formula; case; theory; smallest-magnitude principal component of the carbon-13 HFC tensor [MHz]; ¹³C hyperfine tensor eigenvalue with the second-largest absolute value [MHz]; largest-magnitude principal value of the ¹³C hyperfine tensor [MHz]; core-polarization contribution to the ¹³C isotropic hyperfine coupling constant [MHz]
zinc-blende carborundum; Ag substitutional on Si (AgSi), 3C polytype, charge -2, spin 1/2, about C3v symmetry, nucleus: C with 3 Si at 1.83 to 1.84 Å and 1 Ag at 2.16 Å, with the most spin; DFT-HSE06; 12.2; 12.2; 130; -45.7
cubic diamond (carbon); substitutional Y atom (YC), charge 0, spin 1/2, about Cs symmetry, nucleus: C with 3 C at 1.46 to 1.50 Å and 1 Y at 1.94 Å, with the most spin, mean of 2 alike; DFT-HSE06; 10.0; 10.1; 134; -49.7